DFT results

compound  space group  theory  result
Sn3Pd2RhYLa2  #38  r2SCAN meta-GGA  reflectance at 450 nm 48 %; reflectance at 550 nm 47 %; reflectance at 633 nm 50 %; reflectance at 650 nm 51 %
Ag3CaBa  #63  r2SCAN meta-GGA  ε″ (interband, 0.5 eV) 48; ε″ (interband, 0.75 eV) 31; ε″ (interband, 1 eV) 26; ε″ (interband, 1.25 eV) 22; ε″ (interband, 1.5 eV) 21; ε″ (interband, 2 eV) 8.8
ZnNi2P  #62  r2SCAN meta-GGA  optical absorption per unit volume of a small spherical particle in water between 400 and 700 nm 15 μm²/μm³; optical absorption per unit volume of a small spherical particle in water between 700 and 1350 nm 6.3 μm²/μm³
SnLa5  #12  r2SCAN meta-GGA  formation enthalpy -0.32 eV atom⁻¹
In5AuTe8  #5  r2SCAN+rVV10  formation enthalpy -0.38 eV atom⁻¹
Dy3S4  I-43d  r2SCAN meta-GGA  formation enthalpy -2.30 eV atom⁻¹
Sr3Mg2In3  Cmcm  r2SCAN meta-GGA  ε″ (interband, 3 eV) 9.7; ε″ (interband, 5 eV) 3.3
InAg2  #63  r2SCAN meta-GGA  ε″ (interband, 3 eV) 9.8; ε″ (interband, 5 eV) 2.8
GaLa2Si  #11  r2SCAN meta-GGA  elastic tensor component C11 113 GPa; elastic tensor component C12 27.0 GPa; elastic tensor component C13 42.7 GPa; elastic tensor component C22 118 GPa; elastic tensor component C23 31.4 GPa; elastic tensor component C33 107 GPa
Pd3AuIn  Cmcm  r2SCAN meta-GGA  average interband ε₂ between 800 and 2500 nm 28
PbCaNa2Cl8  #10  r2SCAN+rVV10 shifted to the HSE06 gap  long-wavelength refractive index 1.86; electronic contribution to the dielectric constant 3.44; refractive index at 589 nm 2.05; birefringence in the long-wavelength limit 0.001; optical birefringence at 589 nm 0.256; photon energy at which the direct absorption coefficient reaches 1 μm⁻¹ 1.88 eV
Zn6Y2Ca  #191  r2SCAN meta-GGA  mean atomic volume 20.2 Å³/atom
AlIrSr  #57  r2SCAN meta-GGA  mean Bader atomic volume of strontium 19.9 Å³; mean Bader atomic volume of iridium 36.4 Å³; mean Bader atomic volume of aluminum 10.3 Å³
AuPd4Mg3  #47  r2SCAN meta-GGA  optical absorption per unit volume of a small spherical particle in water between 400 and 700 nm 22 μm²/μm³; optical absorption per unit volume of a small spherical particle in water between 700 and 1350 nm 5.0 μm²/μm³
Pd2BaGe  #166  r2SCAN meta-GGA  mean atomic volume 23.5 Å³/atom
HfAgKS3  #11  r2SCAN shifted to the HSE06 gap  theoretical E_onset − E_g 0.73 eV; photon energy at which the direct absorption coefficient reaches 10 μm⁻¹ 3.28 eV; α_dir(589 nm) 0.31 per μm; ideal solar cell efficiency for a 0.5 μm thick absorber with direct absorption only 12.0 %